Calculated properties

hexagonal Ca3S2Se [P-6m2] by r²SCAN+rVV10 -> conduction-band effective mass 0.60 m0